Computed values

compound & symmetry & method & formation energy per atom [eV per atom] \\
\hline
CaSr2Zn3 & P4/mmm & r2SCAN meta-GGA & -0.18 \\
HfCo2Cu & P4/mmm & DFT-LDA & -0.26 \\
Cu2MgTe4Zr & I-42m & r2SCAN meta-GGA & -0.55 \\
Ga5InSe3Te3 & Cm & r2SCAN+D3(BJ) & -0.52 \\
AgAuZr2 & I4/mmm & r2SCAN meta-GGA & -0.27 \\
SrPtSb & P-6m2 & TM & -0.90 \\
C4MoVW2 & R3m & SevenNet-l3i5 (machine-learned potential) & 0.03 \\
AtO6RbSr2 & R-3 & DFT-LDA & -2.00 \\